Simulation summary

Task: estimate the HSE result for the (11-20) surface of Hf2GaN (R-3m) (9.5 Å film).
Answer: work function Φ 3.31 eV

Task: estimate the HSE result for a (0001)-oriented surface of Ag3MgZn3 (P63/m, No. 176) (9.0 Å thick film).
Answer: calculated electronic band gap 0.00 eV

Task: estimate the GGA-PBEsol result for the (11-20) surface of TaCo2NiSi5 (P3m1) (7.6 Å film).
Answer: average nearest-neighbor distance 2.285 Å, slab thickness between the outermost nuclei 5.950 Å and closest atom–atom distance 2.234 Å

Task: estimate the r²SCAN result for a (11-20)-oriented surface of FeNi3 (R-3m, No. 166) (3.7 Å thick film).
Answer: surface energy γ 2.37 J/m2